amorphous InGaZnO4 (cooled at 3 K/ps), O atom (neighbours Ga at 1.84 Å (which has 4 O), Ga at 1.87 Å (4 O), Zn at 1.97 Å (4 O)), defect-free, quenched sample 4, 1 eV broadening, energy scale calibrated to ZnO's measured peak by r2SCAN with a full core hole (remark: not checked against measurements; a learned potential made the glass) -> peak photoabsorption cross section in the single-peaked O K-edge spectrum 1.13 Mb